Simulation summary

Formula	Space group	Case	Theory	Remark	Result
cubic Cu	Fm-3m	free-standing 1.68 nm diameter [100] nanowire, 69 atoms per period	r2SCAN	this method missed its lab check on elements' work functions	workfunction ϕ 4.30 eV
MoP	P-6m2	free-standing 1.12 nm thick (10-10) film, 8 atomic layers, unlike faces with the top one P-terminated, with 9.7 Cl atoms/nm² adsorbed in an ordered layer on the top face	RPBE on rescaled r2SCAN geometries	this method missed its lab check on elements' work functions	average work function of the top and bottom surfaces 4.46 eV
adsorbed layer of CN on Si-terminated CoSi2(111)	-	slab area 1.12 × 10⁻¹⁴ cm² per cell	rev-vdW-DF2	the surface itself rearranges; at best metastable in rev-vdW-DF2; lies above a mixture of thinner and denser layers in rev-vdW-DF2	work function for an areal density of 12.6 adsorbates per nm² 8.44 eV; Δq_Bader per adsorbate (mean, negative for electron gain) at 12.6 nm⁻² -0.88 e
(110) facet of CoAl, Al/Co-terminated, with adsorbed CHC	-	slab area 0.91 × 10⁻¹⁴ cm² per cell	rev-vdW-DF2	at best metastable in rev-vdW-DF2	work function for an areal density of 9.9 adsorbates per nm² 3.80 eV; Δq_Bader per adsorbate (mean, negative for electron gain) at 9.9 nm⁻² -0.99 e
one Ti atom on free-standing graphene with a single C vacancy, at 4% biaxial tension	-	where it lands, in a periodic sheet of 71 atoms	r2SCAN+rVV10	-	electron work function at the surface on the atom's side 3.98 eV
TiN(100), initially unterminated, after 8.4 N/nm² were exchanged for 3 F each	-	periodic surface cell, 0.71 nm² in area	RPBE//r2SCAN+rVV10	a rebuilt layer, which a real surface needn't reach	electronic work function 4.48 eV; Δφ vs. the unmodified surface 1.85 eV
cubic Pt-Al compound PtAl	P2_13	free-standing 1.2 nm diameter [100] nanowire, Al19Pt19 per period, 38 atoms in total	r2SCAN	this method missed its lab check on elements' work functions	workfunction ϕ 4.77 eV
Ru (0001), bare	-	full inhibitor layer of butylsilane (bound by SiH3(nBu) → SiC4H10* + H2), 6.3 molecules per nm² in a 1.57 nm² surface cell	r2SCAN+rVV10	some protons have moved	vacuum level relative to the Fermi level, E_vac − EF 3.16 eV
H adlayer on the Mo(111) surface	-	slab area 1.2 × 10⁻¹⁴ cm² per cell	rev-vdW-DF2	-	work function for an areal density of 0.8 adsorbates per nm² 4.28 eV; Δq_Bader per adsorbate (mean, negative for electron gain) at 0.8 nm⁻² -0.44 e; work function for an areal density of 2.5 adsorbates per nm² 4.30 eV; Δq_Bader per adsorbate (mean, negative for electron gain) at 2.5 nm⁻² -0.44 e; work function for an areal density of 5.8 adsorbates per nm² 4.37 eV; Δq_Bader per adsorbate (mean, negative for electron gain) at 5.8 nm⁻² -0.43 e
Al (single atom) / free-standing pristine 1L 1H-TaS2	-	adsorption geometry, 48-atom sheet under periodic boundary conditions	rev-vdW-DF2	-	electron work function at the surface on the atom's side 5.61 eV
an adlayer of cod on Al-terminated θ-CuAl2(001)	-	1.83 nm² cell, cod: 1,5-cyclooctadiene	rev-vdW-DF2	-	work function for an areal density of 0.5 adsorbates per nm² 4.07 eV; Δq_Bader per adsorbate (mean, negative for electron gain) at 0.5 nm⁻² -1.33 e; work function for an areal density of 1.1 adsorbates per nm² 4.09 eV; Δq_Bader per adsorbate (mean, negative for electron gain) at 1.1 nm⁻² -1.34 e; work function for an areal density of 1.6 adsorbates per nm² 4.17 eV; Δq_Bader per adsorbate (mean, negative for electron gain) at 1.6 nm⁻² -1.31 e
an adlayer of atomic N on Si-terminated MnP-type RhSi(011) (axes b < a < c)	-	1.58 nm² cell	rev-vdW-DF2	the surface itself rearranges; at best metastable in rev-vdW-DF2; may be far too high, as forms that rebuild the surface were set aside	work function for an areal density of 12.6 adsorbates per nm² 5.62 eV; Δq_Bader per adsorbate (mean, negative for electron gain) at 12.6 nm⁻² -1.68 e